| Formula | Space group | Method | Result |
|---|---|---|---|
| Sr6SnGe2 | No. 71 | r²SCAN | smallest germanium–germanium separation d_min 2.64 angstrom; shortest Sr–Ge distance 3.15 angstrom; shortest Sr–Sn distance 3.50 angstrom |
| Nb7W | I4/mmm | r²SCAN | smallest niobium–niobium separation d_min 2.83 angstrom; shortest Nb–W distance 2.83 angstrom |